First-principles data

ordered ZrIn0.5Al0.5 in P4/mmm, No. 123, Zn replacing Al, on 1 of 8 sublattice sites; DFT-PBEsol; ΔE_sub: 0.4 eV
1T-HfTe2 in P-3m1, Nb substituting for Hf, 1 in 9; rVV10; ΔE_sub: 1.5 eV
ScNi6Ge4 in P-6m2, Bi substituting for Ge (9-fold site), 1 in 12; DFT-PBEsol; ΔE_sub: 2.5 eV
w-boron nitride in P6_3mc, No. 186, F replacing N, on 1 of 36 sublattice sites; SevenNet-l3i5+D3(BJ) (machine-learned potential); ΔE_sub: 0.9 eV